Computed values

crystal & system & functional & remark & result \\
\hline
Si(100)-(2×1) slab fully Cl-capped at the dimers, one Cl per dimer atom & etch step (*Ge)2(*SiCl)SiCl + Cl2(g) → (*Ge)2SiCl2 + *SiCl2 (Cl2 breaking the Si-Si dimer bond; Ge in place of two of the site's Si neighbours), surface unit cell of 1.18 nm² & ωB97M-V//r²SCAN+rVV10 & not checked against measurements & adsorption energy of the reactant in the initial state, negative when bound -0.17 eV; ΔE$_{rxn}$ (separated reactants → product) -1.83 eV \\
bare Mo(110) surface & C atom (bonded to 2 H and 2 C) of intact adsorbed (2,4-dimethylpentadienyl)(ethylcyclopentadienyl)ruthenium, adsorbate coverage of 0.89 per nm² & PBEsol ΔSCF on r²SCAN+rVV10 geometries & its lab check passed, but had no case like this; partly dissociated, with a bond stretched by over 18%; the hole is probably overscreened in this small cell; a charge-transfer final state, so the main line may lie higher & C 1s binding energy (referenced to the Fermi level, calibrated to one measured line) 285.74 eV \\
dissociative electron attachment to gas-phase OsO$_2$F$_2$ yielding OsO$_2$F⁻ + F & - & ωB97M-V//ωB97X-D3(BJ) & not checked against measurements & thermochemical threshold at 0 K 0.72 eV \\
Cl–Y pair (neutral atoms, isolated) & lowest-energy spin-unrestricted solution found & scalar-relativistic r²SCAN & - & ⟨S^2⟩ at 1.8 Å separation 0.00; ⟨S^2⟩ at 2 Å separation 0.00; ⟨S^2⟩ at 2.2 Å separation 0.00 \\
a-Si$_3$N$_4$ with 4.3 NH$_2$/nm² and 4.3 NH/nm² & reaction MoF6 → MoF5* + F* (opening one of the surface's Si-N bonds), 1.16 nm² surface unit cell & r²SCAN+rVV10 & one patch of a glass that a learned potential made; the slab has a lower form & Mo–N separation at the saddle point for the bond that forms 2.09 angstrom; F–Si separation at the saddle point for the bond that forms 2.17 angstrom; d$_{TS}$(Mo–F) of the bond cleaved in the reaction 2.04 angstrom; d$_{TS}$(N–Si) of the bond cleaved in the reaction 1.86 angstrom; lower bound on the imaginary frequency of the transition state 114 cm⁻¹ \\
wurtzite GaN alloyed with Y at 41.7% of the cation sites & 0 GPa, Ga$_{28}$Y$_{20}$N$_{48}$ quasirandom supercell, single configuration & HSE06 & not checked against measurements & unit-cell parameter a 3.464 angstrom; c 5.329 angstrom \\
bare ($\bar{1}$11) surface of monoclinic ZrO$_2$ & F atom (bonded to Zr of the surface) of reacted XeF2 (split into Xe (on Zr) and 2 × F (on Zr)), adsorbate coverage of 0.75 per nm² & HSE06 ΔSCF on r²SCAN+rVV10 geometries & its lab check passed, but had no case like this; other products may be lower & F 1s core-level binding energy (CLBE, from the surface's pre-adsorption vacuum level, aligned to one measured peak) 688.59 eV \\
3C-silicon carbide & La-for-Si substitution, net charge -1 per defect, number density 1 x 10^20/cm^3, scattering by free charge carriers excluded & HSE06 (partly with r²SCAN force constants) + T-matrix and Boltzmann transport & the same calculation in r2SCAN missed its lab check on dopants that give free carriers; the defect's scattering is probably a little low; may not be converged in the phonon mesh; from a small supercell, whose images affect the defect strongly & drop in κ$_{lat}$ at T = 300 K 68 %; excess thermal resistivity at 300 K 4.0 m K/kW \\